Calculated properties

Calculations on a Ga atom (bonded to 4 O; to 5 O without the defect; 3.35 Å from the defect) at interstitial H (charge +1; as a hydroxyl; nearest metals Ga at 2.3 Å, Ga at 2.4 Å, Ga at 2.6 Å, Ga at 3.3 Å and Ga at 3.3 Å) in Ga-Zn-O in the amorphous phase (Ga:Zn at. ratio 2:1) with DFT (r2SCAN) (remark: not checked against measurements; a learned potential made the glass; without the cell's charged background, about 0.2 eV higher per unit of positive charge; with the core hole its sign may differ) yield an initial-state ΔBE(Ga 1s) vs. the Ga mean in the defect-free film of -0.09 eV and an initial-state gallium 1s core-electron binding energy minus that of the same atom without the defect of 0.09 eV.
With DFT (r2SCAN), we obtain for a Ga atom (bonded to 5 O; 3.71 Å from the defect) at an O vacancy holding one H (charge +1; as H on metal; the missing O was bonded to 3 Ga; nearest metals Ga at 2.0 Å, Ga at 2.1 Å, Ga at 2.2 Å, In at 3.5 Å and In at 3.7 Å) in amorphous In-Ga oxide (In:Ga = 1:5) (remark: not checked against measurements; a learned potential made the glass; without the cell's charged background, about 0.2 eV higher per unit of positive charge; with the core hole its sign may differ) an initial-state ΔBE(Ga 1s) vs. the Ga mean in the defect-free film of -0.35 eV and an initial-state gallium 1s core-electron binding energy minus that of the same atom without the defect of -0.03 eV.